First-principles data

At the r2SCAN level, a metal with a share of the trapped electrons at interstitial H (charge -1; with two electrons trapped on metals) in InGaZnO4 (amorphous, quench rate = 3 K/ps) (remark: such values missed their lab check; a learned potential made the glass; some sites may ionize in a larger cell; most sites include a lasting rearrangement of the glass; most sites are probably less stable than at charge +1) shows a size of the quadrupole coupling C_Q of ⁶⁷Zn (mean over 6 sites where that is Zn) of 23.4 MHz, a size of the quadrupole coupling C_Q of ⁶⁷Zn (lowest of 6 sites where that is Zn) of 7.7 MHz, a size of the quadrupole coupling C_Q of ⁶⁷Zn (highest of 6 sites where that is Zn) of 47.3 MHz, a scatter (1σ) of the size of the quadrupole coupling C_Q of ⁶⁷Zn (over 6 sites where that is Zn) of 13.1 MHz, a size of the quadrupole coupling C_Q of ⁷¹Ga (mean over 11 sites where that is Ga) of 20.2 MHz and a size of the quadrupole coupling C_Q of ⁷¹Ga (lowest of 11 sites where that is Ga) of 7.3 MHz.

According to r2SCAN, the nearest metal to an H on metal at interstitial H (charge -1) in a-In–Ga–Zn–O with cation ratio In:Ga:Zn = 5:1:6 (remark: such values missed their lab check; a learned potential made the glass; some sites include a lasting rearrangement of the glass; most sites probably have a lower form) has a size of the quadrupole coupling C_Q of ⁶⁷Zn (mean over 18 sites where that is Zn) of 19.8 MHz, a size of the quadrupole coupling C_Q of ⁶⁷Zn (lowest of 18 sites where that is Zn) of 9.2 MHz, a size of the quadrupole coupling C_Q of ⁶⁷Zn (highest of 18 sites where that is Zn) of 29.4 MHz, a scatter (1σ) of the size of the quadrupole coupling C_Q of ⁶⁷Zn (over 18 sites where that is Zn) of 6.5 MHz, a size of the quadrupole coupling C_Q of ⁶⁷Zn (mean over the 14 sites where it's bonded to 3 O and 1 H) of 20.6 MHz and a size of the quadrupole coupling C_Q of ⁶⁷Zn (mean over the 4 sites where it's bonded to 4 O and 1 H) of 16.9 MHz.